Simulation summary

Within DFT (PBEsol), VMn$_{2}$Si (P4/mmm) (+1.5% biaxial strain in the (001) plane) is found to have a lattice parameter a of 3.976 Å, a unit-cell parameter c of 2.836 Å, a density ρ of 6.999 g/cm³, a mean distance to the closest neighbouring atom of 2.442 Å, a d$_{min}$(Mn–first shell) of 2.442 Å and a maximum first-shell bond length around manganese of 2.442 Å.
Co$_{4}$NiAl$_{3}$ (P4mm) was studied in PBEsol+DMFT, where its maximum long-time d-shell magnetic moment in the paramagnetic phase equals 1.163 μ_B, its largest instantaneous d-electron local moment equals 1.714 μ_B and its effective mass enhancement equals 2.982.